Calculated properties

Within scalar-relativistic ωB97M-V, an isolated Pd⁰–Os⁰ atom pair (lowest electronic state found, relative to the separate atoms) (remark: not checked against measurements; lacks spin-orbit coupling, which matters here) is found to have a potential energy of interaction with the atoms 1.1 Å apart of 151.4 eV, a potential energy of interaction with the atoms 1.2 Å apart of 93.21 eV, a potential energy of interaction with the atoms 1.3 Å apart of 57.44 eV, a potential energy of interaction with the atoms 1.4 Å apart of 35.58 eV, a potential energy of interaction with the atoms 1.5 Å apart of 21.99 eV and a potential energy of interaction with the atoms 1.6 Å apart of 13.45 eV.
An In atom (bonded to 5 O; 3.19 Å from the defect) at interstitial H (charge +1; as a hydroxyl; nearest metals Zn at 2.2 Å, In at 2.6 Å, In at 2.7 Å, In at 2.8 Å and In at 2.9 Å) in amorphous oxide with a metal composition of In:Ga:Zn = 10:1:1 was studied in r2SCAN meta-GGA (remark: not checked against measurements; a learned potential made the glass; without the cell's charged background, about 0.2 eV higher per unit of positive charge; with the core hole its sign may differ), where its initial-state chemical shift of the In 1s binding energy from its mean in the defect-free film equals 0.05 eV and its initial-state indium 1s core-electron binding energy minus that of the same atom without the defect equals -0.01 eV.
the aqueous Si(OH)3-OSi(OH)3 + HF2⁻ reaction (Si–O cleavage, SiO2 cluster model) (4 further explicit waters, etchant at 1 mol/L, associative path) was studied in ωB97M-V/C-PCM//B3LYP-D4 (remark: this method missed its lab check), where its overall free-energy barrier ΔG‡ (25 °C, largest climb from the reactants or any earlier minimum) equals 43.8 kJ mol⁻¹ and its log10 k (Eyring, per bond, k in s⁻¹, 25 °C, 1 M etchant) equals 5.1.
Within RPBE + harmonic transition-state theory on rescaled rev-vdW-DF2 geometries and vibrations, outward diffusion of H at the Ru/Si-terminated CsCl-type RuSi(110) surface (the most weakly bound atom of an adsorbed layer of 9.6 H atoms/nm² (7 per cell), with the others left on the surface, from its most stable site up to 2.15 Å deep to that on the surface, no tunneling) (remark: not checked against measurements) is found to have a decimal logarithm of the rate constant k in reciprocal seconds at 200 °C of 13.0, a decimal logarithm of the rate constant k in reciprocal seconds at 300 °C of 13.1 and a decimal logarithm of the rate constant k in reciprocal seconds at 400 °C of 13.1.